Computed values

According to TASK, interstitial O near the interface of SiO2 on Si0.75Ge0.25(110) strained to Si (1.8 Å into the Si0.75Ge0.25 from interface 1, bonded to 2 Si at charge 0, bonded to 2 Si at charge -2) (remark: one site in one model; shallow levels aren't counted) has a charge state stable throughout the band gap of Si0.75Ge0.25 of 0.00 e.
At the HISS level, In on Si's site near the interface of pseudomorphic Si0.75Ge0.25 on Si(001) (3.4 Å into the Si from interface 1) (remark: one site in one model; shallow levels aren't counted) shows a charge state stable throughout the band gap of Si0.75Ge0.25 of -1 e.